Calculated properties

compound, system, functional, remark, "log10 of the gross forward rate per site in s⁻¹ at 250 °C, not corrected for the reverse reaction"
methylated amorphous SiO2 with 2.8 Si-CH3/nm² and 1.4 OH/nm² (model of SiOCH), "reaction O-H* + IiPr → O* and (IiPr·H)* (IiPr = 1,3-diisopropylimidazol-2-ylidene), 1.45 nm² cell, gas at 10 Pa", transition-state theory on ωB97M-V//r2SCAN+rVV10, r2SCAN+rVV10 missed its lab check on sticking probabilities; no saddle was found; one patch of a glass that a learned potential made; the slab may have a lower form, 4.3